Calculated properties

Mn2GaAl [Pmmm], (110) surface, 13.0 Å film
functional: GGA-PBEsol
remark: doubtful
density of states at the Fermi level: 0.664 states/eV per atom
spin polarisation near the Fermi level: -48.18 %

TaSe$_2$ [P6$_3$/mmc], 2D sheet, 5 layers
functional: DFT-LDA
density of states at the Fermi level: 0.903 states/eV per atom

PdAg2 [Immm], (001) surface, 13.0 Å film
functional: GGA-PBEsol
density of states at the Fermi level: 0.357 states/eV per atom

Ti$_2$NiSn [Ama2], (100) slab, 9.1 Å film
functional: GGA-PBEsol
density of states at the Fermi level: 1.081 states/eV per atom

SnCuO$_2$ [Cm], 2D sheet, 2 layers
functional: r²SCAN+rVV10
density of states at the Fermi level: 0.262 states/eV per atom

Zr2CN [P4/mmm], (110) surface, 13.8 Å film
functional: r²SCAN
density of states at the Fermi level: 0.242 states/eV per atom

TaNbC$_2$ [P$\bar{6}$m2], (11$\bar{2}$0) slab, 9.2 Å film
functional: GGA-PBE
density of states at the Fermi level: 0.353 states/eV per atom

B2 MgSc
functional: WC
density of states at the Fermi level: 1.338 states/eV per atom
mean Fermi velocity: 3.094 10⁵ m/s

Mn$_3$Pt [P6$_3$/mmc], (0001) slab, 4.0 Å film
functional: r²SCAN
remark: doubtful
density of states at the Fermi level: 1.312 states/eV per atom

CoFe, (110) thin film, about 12 Å thick, with Ti for the outermost Fe
functional: r²SCAN
remark: doubtful
density of states at the Fermi level: 0.390 states/eV per atom
spin polarisation near the Fermi level: 4.63 %
largest spin moment on one atom: 3.103 μB

TaSi$_2$, (001) thin film, about 8 Å thick, with Al for the outermost Si
functional: GGA-PBE
density of states at the Fermi level: 0.273 states/eV per atom

YAl$_2$Si$_2$ [P$\bar{3}$m1]
functional: GGA-PBEsol
density of states at the Fermi level: 0.320 states/eV per atom